We ran r2SCAN+U on Ca3Fe2O5 (space group C2) (remark: the magnetic order is undecided) and found that its largest atom-resolved magnetic moment is 3.44 μB, its spontaneous magnetization is 0.00 T and its energy of the lowest non-ferromagnetic order relative to the ferromagnetic state is -6 meV per magnetic atom. We ran r2SCAN+U on Li3Co2GaO6 (space group P-3m1, No. 164) and found that its ΔHf is -1.9 eV atom⁻¹. When cesium silver bismuth iodide (space group P-3m1, No. 164) is calculated with an optimally tuned hybrid (PBE-based, with a spin-orbit correction), the theoretical smallest vertical gap minus fundamental gap at the optimally tuned hybrid level is 0.00 eV. When La2Ni2SbP (space group Pmmn, No. 59) is calculated with PBE, the mean atomic volume is 22 Å^3/atom. We ran r2SCAN+U+rVV10 on Fe2OBr4 (space group P-1, No. 2) and found that its mass density is 3.73 g/cm³ and its energy above the convex hull of competing phases is 105 meV per atom. We ran DD-r2SCANH with spin-orbit coupling on TlAlAs2O6 (space group P312) and found that its theoretical bandgap energy is 5.0 eV. When BaFe2Te3 (space group Amm2, No. 38) is calculated with r2SCAN+rVV10, the largest atom-resolved magnetic moment is 3.19 μB, the spontaneous magnetization is 0.00 T and the energy of the lowest non-ferromagnetic order relative to the ferromagnetic state is -130 meV per magnetic atom. In the lab, Mg2SnS4 (orthorhombic, Pnma) shows a density of 3.237 g/cm³ (single crystal, calculated from X-ray cell). When Mg2SnS4 (space group I-4, No. 82) is calculated with r2SCAN+rVV10, the mass density is 2.90 g/cm³, the energy above the convex hull of competing phases is 92 meV per atom and the atomisation energy per atom is 3.86 eV atom⁻¹.